Simulation summary

According to PBE+D3, α-CdSO4 in Pmn21 (+3% biaxial strain in the (100) plane) has a calculated band gap of 3.0 eV. According to PBE+D3(BJ), WNbS₂Se₂ in No. 156 (-3% (0001) biaxial strain) has a calculated band gap of 0.0 eV. According to PBE+D3(BJ), ordered WSe₁.₅S₀.₅ in No. 8 has a calculated band gap of 0.9 eV. According to vdW-DF-C09, W₂SSe₂Te in No. 156 has a calculated band gap of 0.7 eV. At the r2SCAN level, ordered CoGa₀.₅Al₀.₅ in No. 123 (+3% strain applied along the [110] axis) shows a calculated band gap of 0.0 eV. At the r2SCAN level, ZnCd₂F₂Br₄ in No. 71 shows a calculated band gap of 2.5 eV. According to PBEsol, Fe2CoPt2 in I4mm has a calculated band gap of 0.0 eV. According to HSE06@PBE, an atomically thin sheet of SnSSe (+0.75% in-plane uniaxial strain perpendicular to the shortest lattice vector) has a calculated band gap of 1.6 eV. At the r2SCAN level, NaSr₂SiI in No. 99 (uniaxially strained by +2% along [001], zero transverse strain) (remark: doubtful: so small a gap may close between the k-points) shows a calculated band gap of 0.1 eV. At the r2SCAN level, an atomically thin sheet of SnMgO₂ (uniaxial Δa/a_0 = +3% at fixed transverse dimensions, with a the shortest lattice vector) shows a calculated band gap of 2.8 eV. According to PBEsol, ordered Hf₀.₅Zr₀.₅O₂ in No. 59 has a calculated band gap of 4.2 eV. According to PW91, ScIn₃O₆ in No. 8 (same cell size and shape as ScGa₃O₆) has a calculated band gap of 1.2 eV. At the PBEsol level, Ru₂Ni₂CuAl₅ in No. 10 (+2.4% strain applied along the [001] axis) shows a calculated band gap of 0.0 eV. Experimentally, SiC (P63mc) has a band gap of 3.26 eV (4H, 300 K). At the HSE06+D3(BJ) level, 4H-SiC (initial structure: P63mc, variant 1) (remark: doubtful: the step to a band edge, which was taken from another method's bands, may not hold here) shows a calculated band gap of 3.2 eV. At the PBE level, ordered Sn₀.₁Ge₀.₁Si₀.₈ in No. 160 (+1.5% (0001) biaxial strain) shows a calculated band gap of 0.2 eV. According to r2SCAN, Cu4SnP4 in P-43m has a calculated band gap of 0.0 eV. In experiments on InN (F-43m), the band gap is 0.61 eV (zincblende, direct). At the PBE0 level, cubic InN shows a calculated band gap of 1.0 eV. According to LDA, ZrTi₂N₃ in No. 12 (-1.2% (010) biaxial strain) has a calculated band gap of 0.0 eV. At the PBE level, YSc₂In₂N₅ in No. 166 shows a calculated band gap of 1.3 eV. According to LDA, Co₂RuSi in No. 225 (same cell size and shape as Co₂FeSi) has a calculated band gap of 0.0 eV. According to PBE, ordered Cd₀.₇₅Zn₀.₂₅S in No. 156 has a calculated band gap of 1.2 eV. According to HSE06@PBE, Ga3P2As in P3m1 (at 6 GPa) has a calculated band gap of 1.9 eV. At the LDA (VWN) level, Y₄GaSb in No. 166 shows a calculated band gap of 0.0 eV. When Rb2Te (phase not stated) is measured, the band gap is 3.3 eV. According to LDA, antifluorite Rb2Te in Fm-3m has a calculated band gap of 1.7 eV. At the PW91 level, MnZn in Pm-3m (remark: not the ground state) shows a calculated band gap of 0.0 eV. At the RPBE level, Ti4Co5Ni in P4/mmm shows a calculated band gap of 0.0 eV. According to GW (G0W0@PBEsol), cristobalite-type BAsO₄ has a calculated band gap of 7.3 eV. At the HSE06@PBE level, CsRbPtCl6 in F-43m shows a calculated band gap of 3.3 eV. At the PBE0@PBE level, Cd2SeS in P-4m2 (-1% uniaxial strain along [100]) shows a calculated band gap of 2.3 eV. At the PBE0@PBE level, Si6GeC5 in P31m shows a calculated band gap of 2.9 eV. According to WC, CdHgSSe in No. 25 (+3.6% biaxial strain in (001), no Poisson relaxation) has a calculated band gap of 0.0 eV. According to PW91, C15 LuNi₂ has a calculated band gap of 0.0 eV.